DFT results

Fe2Cr4O15 (iron chromium oxide) in C2 was studied in r²SCAN+U+rVV10, where its volume equals 13.3 Å³ per atom.
Within r²SCAN, V2SiO4 in Pnma is found to have an energy of formation of -2.58 eV per atom.